First-principles data

compound & symmetry & system & theory & result \\
\hline
VTiGe2 & Immm & - & DFT (PBE) & heat of formation -0.3 eV/atom \\
Ge1 O2 Sn1 & #36 & at a pressure of 3 GPa & optB88-vdW & electron effective mass 0.33 m_e \\